According to HSE06 on r2SCAN geometries, an O atom (bonded to 1 Ga and 2 Zn; 2.82 Å from the defect) at an O vacancy holding two H (charge 0; as two H on metals; the missing O was bonded to 1 Ga and 2 Zn; nearest metals Zn at 1.7 Å, Ga at 2.2 Å, Zn at 2.6 Å, Zn at 3.3 Å and Ga at 3.7 Å) in low-density amorphous structure of InGaZnO4 at 5.53 grams per cubic centimetre (remark: such values missed their lab check; a learned potential made the glass; includes a lasting rearrangement of the glass) has a quadrupole coupling C_Q of ¹⁷O of 3.89 MHz.